| crystal | theory | most stable charge with Fermi level in mid gap [e] |
|---|---|---|
| F adatom on freestanding monolayer 2H-WS$_{2}$ under 4% biaxial tensile strain | r2SCAN+rVV10 | 0.00 |